Crystal  Space group  Case  Functional  Remark  Result
amorphous In-Ga oxide (In:Ga = 1:2)  -  O atom (bonded to 1 In and 2 Ga; 2.63 Å from the defect) at interstitial H (charge -1; as a hydroxyl; nearest metals Ga at 2.5 Å, Ga at 2.5 Å, Ga at 2.5 Å, Ga at 2.6 Å and In at 2.8 Å)  r2SCAN  such values missed their lab check; a learned potential made the glass; metals trap two of the electrons, and in HSE06 such forms are almost never as stable as charge +1; includes a lasting rearrangement of the glass  C_Q(¹⁷O) 3.68 MHz; asymmetry parameter η of the electric field gradient tensor 0.39
TaN  No. 187  interstitial Br (Br_i) diffusion, Br on the N site with that N atom displaced, slowest direction, in the (001) plane  PBEsol + harmonic transition-state theory on rescaled r2SCAN geometries and vibrations  not checked against measurements; the small cell strains the interstitial, raising its energy; the small cell strains the saddle, raising its energy; a lower path may have been missed; most of the impurity would be trapped at vacancies, so a measured diffusivity would be lower; reaching this path from the most stable site may cost more  log10 of the diffusion coefficient in m²/s at 100 °C -82.8; log10 of the diffusion coefficient in m²/s at 400 °C -48.9; log10 of the diffusion coefficient in m²/s at 800 °C -33.2; activation energy for diffusion from the Arrhenius slope at 400 °C 5.63 eV; log10 of the diffusion pre-exponential factor D_0 (m²/s) at 400 °C -6.7
am-Ga2O3  -  Ga atom (bonded to 4 O; 3.32 Å from the defect) at an O vacancy (charge +2; the missing O was bonded to 3 Ga; nearest metals Ga at 1.7 Å, Ga at 2.0 Å, Ga at 2.8 Å, Ga at 3.3 Å and Ga at 3.3 Å)  LAK on r2SCAN geometries  such values missed their lab check; a learned potential made the glass; includes a lasting rearrangement of the glass  C_Q(⁷¹Ga) 11.5 MHz
monoclinic HfO2  -  Hf-site Mg complexed with Hf-site Si, charge -1, spin 1/2, about C1 symmetry, nucleus: O with 1 Si at 1.83 Å and 2 Hf at 2.10 to 2.11 Å, 2.47 Å from the atom with the most spin  DD-PBE0 on HSE06 geometries  this charge is never the stable one  isotropic part of the ¹⁷O hyperfine tensor -3.17 MHz; axial component of the ¹⁷O hyperfine tensor, (A∥ − A_iso)/2 -3.36 MHz; ¹⁷O quadrupole coupling constant -2.88 MHz; spin-up minus spin-down electron count in the atom's Voronoi cell 0.017 electrons
Si  -  substitutional C complexed with substitutional Pt, spin state with total moment 0 μB for defect charge 0 and 1 μB for defect charge -1  r2SCAN  from an extrapolated curve; such barriers missed their lab check, and real ones can be far lower  classical hole trapping barrier from configuration-coordinate potential energy curves, defect charge -1 before capture 1.29 eV
an O vacancy near the interface of Al2SiO5 on GaN(0001)  -  0.8 Å into the amorphous Al2SiO5 from interface 1, the Ga face, (0001), of GaN against Al2SiO5  r2SCAN  one site in one model; shallow levels aren't counted; a lower structure may be missing  most stable defect charge state with the Fermi energy at the valence-band maximum of GaN 2 e; q(E_F = E_CBM), GaN 0.00 e
low quartz (SiO2)  -  Si-site B complexed with Si-site Zr, charge 0, spin 1/2, about C1 symmetry, nucleus: Zr with 5 O at 1.91 to 2.84 Å, part of the defect, 2.06 Å from the atom with the most spin  HSE06  the isotropic part is numerically unsure by about 3 MHz; the isotropic part lacks core polarization  ⁹¹Zr hyperfine interaction tensor eigenvalue closest to zero 6.48 MHz; intermediate-magnitude principal value of the ⁹¹Zr hyperfine tensor 7.47 MHz; ⁹¹Zr principal hyperfine coupling constant of largest magnitude -8.49 MHz
bare (110)-oriented tantalum surface  -  ordered monolayer of the thiol C11H22S (R-SH → RS* + ½ H2, R = undec-10-enyl), 2-molecule cell, 3.72 molecules/nm²  BEEF-vdW on rev-vdW-DF2 geometries  not checked against measurements  SAM formation energy per molecule vs the unfunctionalized surface and gas-phase precursor (negative if exothermic) -3.24 eV; work function Φ of the uncoated substrate 5.00 eV
GaN(10-10) with one NH2 adsorbed at each top-layer Ga site and one H at each top-layer N site  -  Cl atom (bonded to Hf; one of 2 alike) of intact adsorbed HfCl4, adsorbed at a surface density of 1.01 × 10¹⁴ per cm²  HSE06 ΔSCF on r2SCAN+rVV10 geometries  its lab check passed, but had no case like this  E_B(Cl 2p3/2) (adsorbate-free surface E_vac = 0, calibrated to one experimental line) 202.52 eV
HfN  No. 225  Hf-site Be, chemical-potential range limited by precipitation of the pure elements or by vacancies forming spontaneously, without other compounds as competing phases  RPBE on r2SCAN geometries  not checked against measurements  Be impurity formation energy in the Hf-rich limit, referenced to bulk Be 1.75 eV; Be impurity formation energy in the N-rich limit, referenced to bulk Be 0.99 eV
reaction of the HF2⁻ anion with SiF3–OSi(OH)3 (model compound for SiO2) that cleaves the Si–O linkage in water  -  associative pathway, 2 additional explicit waters, etchant concentration 1 mol/L  ωB97M-V/SMD//B3LYP-D4  this method missed its lab check  electronic energy ΔE of transition state 4 (Si–O bond rupture) referenced to the free reactants -102.3 kJ mol⁻¹; electronic energy of the exit-channel complex relative to the separated-reactant asymptote -130.9 kJ mol⁻¹
TaC  No. 225  interstitial Na (Na_i) diffusion  r2SCAN  not checked against measurements  3D migration barrier 0.93 eV; formation energy of the highest transition state for Na migration, referenced to bulk Na 11.88 eV